Simulation summary

Calculations on orthorhombic Cr2Ta3W3 (Immm, #71) (same cell size and shape as Ta3W3Mo2) with r2SCAN+rVV10 yield a calculated band gap of 0.00 eV.